According to PBEsol, orthorhombic SnRu in No. 65 has a length of lattice vector a of 5.561 angstrom, a lattice parameter b of 9.629 angstrom, a lattice constant c of 4.323 angstrom, a ρ of 9.459 g/cm³, a mean distance to the closest neighbouring atom of 2.707 angstrom and an average nearest-neighbor distance around Ru (CN = 10) of 2.745 angstrom. At the r2SCAN level, triclinic Pt8LaCa3 in No. 1 shows a length of lattice vector a of 5.447 angstrom, a lattice parameter b of 5.447 angstrom and a lattice constant c of 9.411 angstrom. According to r2SCAN, Sb_Ge (site 3 of 3) in orthorhombic AgPt3La2Ge4 in No. 21 (1 of 12 replaced) has a length of lattice vector a of 6.280 angstrom, a lattice parameter b of 6.288 angstrom, a lattice constant c of 10.17 angstrom, an average nearest-neighbor distance at the 5-coordinate dopant site of 2.748 angstrom and a relative change in volume per atom of 1.455 %. According to PBEsol, S_Se in cubic MnLu2Se4 in No. 227 (doped with 12.5% sulfur) has a length of lattice vector a of 11.19 angstrom, an average nearest-neighbor distance at the 4-coordinate dopant site of 2.605 angstrom and a relative change in volume per atom of -1.769 %. At the r2SCAN level, monoclinic Bi6Y5La in No. 12 shows a length of lattice vector a of 7.815 angstrom, a lattice parameter b of 13.54 angstrom and a lattice constant c of 7.815 angstrom. According to PBEsol, a (101) film of Mg2Y3Sc (about 14 Å thick ({301} on the underlying tetragonal axes)) has a length of lattice vector a of 3.627 angstrom, a lattice parameter b of 12.80 angstrom, a mean distance to the closest neighbouring atom of 3.233 angstrom and an out-of-plane distance between the outermost atoms of 12.35 angstrom. At the r2SCAN level, Ca_Mg in tetragonal ordered Mg0.5Zn0.5La2 in No. 123 (1 of 4 replaced) shows a length of lattice vector a of 3.905 angstrom, a lattice constant c of 12.67 angstrom, an average nearest-neighbor distance at the 8-coordinate dopant site of 3.558 angstrom and a relative change in volume per atom of 1.878 %. At the PBEsol level, Mn_Ru in cubic Pd7Ru in No. 225 (1 of 4 replaced) shows a length of lattice vector a of 7.725 angstrom, an average nearest-neighbor distance at the 12-coordinate dopant site of 2.741 angstrom and a relative change in volume per atom of 0.236 %.